Simulation summary

an estimate of Ce³⁺'s light (r2SCAN+U ΔSCF and a learned potential's force constants) predicts that Cs2I6NaY (#14) has an estimated ΔE<sub>Stokes</sub>(Ce³⁺) of 0.08 eV and an estimated PL linewidth of each Ce(III) doublet component at T = 300 K of 109 meV.

r2SCAN+U gives Ti<sub>15</sub>SiO<sub>32</sub> (I-4m2) a modulus of rigidity (G) of 65 GPa and a Young's modulus of elasticity of 176 GPa.

r²SCAN predicts that HfSe (P-6m2) has a cell volume per atom of 19.3 Å^3/atom.

r2SCAN+rVV10, without spin-orbit coupling, over all directions gives AsS3 (I213) an average electron effective mass of 2.08 m_e.

r²SCAN predicts that Cu<sub>5</sub>Sn<sub>4</sub> (C2/m) has a cell volume per atom of 17.5 Å^3/atom.

r²SCAN gives RbHf<sub>4</sub>Ta<sub>2</sub>N<sub>9</sub> (Cmcm) a mass density of 8.24 g/cc, a decomposition energy ΔE<sub>d</sub> (compound minus competing phases) of 41 meV atom⁻¹ and a cohesive energy (E<sub>coh</sub>) of 6.87 eV atom⁻¹.

r²SCAN gives Al<sub>2</sub>CS (Pmc2<sub>1</sub>) a heat of formation of -0.70 eV atom⁻¹.

r2SCAN+rVV10 gives Zn(OH)Cl (P6<sub>3</sub>mc) a net magnetic moment μ of 0.00 μ_B/atom.